Calculated properties

Within optB88-vdW//rev-vdW-DF2, HCOOH(a) → HCO(a) + OH(a) on chlorine-precovered rhodium (211) at 5.6 Cl nm⁻² (1.07 nm² cell) (remark: not checked against measurements) is found to have a Δ_rE for separately adsorbed species of 0.32 eV.
The reaction O-H* + SiH2Cl2 → O-SiH2Cl* + HCl (first ligand exchange) on hydroxylated β-Ga₂O₃(010), with 5.8 terminal OH and 5.8 bridging OH per nm² (1.37 nm² cell) was studied in r2SCAN+rVV10 (remark: not checked against measurements), where its energy of reaction ΔE_r at the most favourable site studied (reactants and products both separated) equals -0.55 eV.